Simulation summary

SrLaAuSeS2 (space group No. 63) by DFT-HSE06 => calculated minimum direct energy gap 2.43 eV, calculated energy gap including spin-orbit interaction 2.38 eV, calculated SOC-corrected minimum direct gap 2.38 eV
Sr2EuOsO6 (space group No. 14) by DFT-r2SCAN => dNN(Os–O) 1.96 Å, dNN(Eu–O) 2.29 Å, dNN(Sr–O) 2.53 Å
YSc2ZrN4 (space group No. 10) by DFT-r2SCAN => real part ε1 of the complex permittivity for 633 nm light 1.8, imaginary part of the dielectric constant at a wavelength of 633 nm 0.46
AgCo2GaF8 (space group No. 12) by r²SCAN+U => asymptotic Curie temperature -21 K
Sc6AlP2Se3 (space group C2/m) by DFT-r2SCAN => CIELAB lightness L* 65, CIE a* 4, colour coordinate b* 5, C* (CIELAB color) 6
Rb3HoEr2O6 (space group No. 12) by DFT-r2SCAN => dNN(Er–O) 2.28 Å, dNN(Ho–O) 2.29 Å, dNN(Rb–O) 2.90 Å
SrAlVO5 (space group C2/c) by DFT-r2SCAN => strontium electric field gradient (Vzz) 9.60 ×10²¹ V/m², EFG asymmetry (Sr) 0.23, Sr NQCC (absolute value) 70.8 MHz, position of the highest-frequency peak in the strontium NQR spectrum 11.8 MHz, aluminum electric field gradient (Vzz) -6.53 ×10²¹ V/m², EFG asymmetry (Al) 0.28
TiNbSnN (space group No. 187) by DFT-r2SCAN => Nb NQCC (absolute value) 12.4 MHz, position of the highest-frequency peak in the niobium NQR spectrum 2.07 MHz, nitrogen electric field gradient (Vzz) -0.21 ×10²¹ V/m², EFG asymmetry (N) 0.00, N NQCC (absolute value) 0.103 MHz, position of the highest-frequency peak in the nitrogen NQR spectrum 0.077 MHz
Pt6Al2B (space group No. 225) by DFT-r2SCAN => mean Pt Bader volume 18.7 Å^3, mean Al Bader volume 6.5 Å^3, mean B Bader volume 4.5 Å^3
Li3ScSe3 (space group R-3) by DFT-r2SCAN => me* in the ab plane 1.9 m_e, me*[001] 3.3 m_e
Na2FeF6 (space group I4/mmm) by r²SCAN+U => energy above hull (E_hull) 81 meV atom⁻¹, mass per unit volume 3.22 g/cm³
La2CoGaO6 (space group R-3) by r²SCAN+U => m*_DOS (electrons) 2.2 m_e, effective conduction band density of states (300 K) 8.2e+19 cm^-3, ΔE to next CB 1.15 eV, hole effective mass 4.0 m_e, hole density-of-states effective mass 9.8 m_e, Nv at 300 K 7.7e+20 cm^-3